DFT results

Ni4CoAu2In3 intermetallic [Pm] / PBEsol / magnetic moment per atom 0.2 μB/atom